Calculated properties

With r²SCAN-L, we obtain for Co replacing Ga in rock-salt GaN (25% Co) (remark: doubtful: the moment doesn't fit the electron count, so bands are partly filled on this k-mesh) a calculated E_gap (HOMO-LUMO) of 0.000 eV.

Calculations on Pd replacing Sn in stannite-type SnHgCu2Se4 (1 in 5) with r²SCAN+rVV10 yield a calculated E_gap (HOMO-LUMO) of 0.000 eV.

With r²SCAN, we obtain for vanadium replacing Si in monoclinic Cu2SiS3 (12.5% V) a calculated E_gap (HOMO-LUMO) of 0.214 eV.

With PBEsol0, we obtain for a neutral O vacancy (site 6 of 6) in CuMg2TeO6 (space group P1, No. 1) (30-atom cell) a calculated E_gap (HOMO-LUMO) of 2.813 eV, a M_tot per cell of 3 Bohr magnetons and a maximum local spin moment of 0.777 Bohr magnetons.

Calculations on Ag4Hg2Ge2PS7 (space group Cm) (far pair) with PBEsol+D3(BJ) yield a calculated E_gap (HOMO-LUMO) of 0.000 eV.

With LAK, we obtain for Bi replacing Sn in Sn2CdPbTe4 (space group P-1, No. 2) (1 in 8) a calculated E_gap (HOMO-LUMO) of 0.000 eV.

With HSE06, we obtain for a neutral Ga vacancy (site 7 of 7) in Ga7AlAs7Sb (space group R3m) (48-atom cell) a calculated E_gap (HOMO-LUMO) of 0.000 eV, a M_tot per cell of 1 Bohr magnetons and a maximum local spin moment of 0.126 Bohr magnetons.

With r²SCAN+rVV10, we obtain for a neutral As vacancy (site 4 of 4) in InGa6As4Sb3 (space group P1) (28-atom cell) a calculated E_gap (HOMO-LUMO) of 0.000 eV.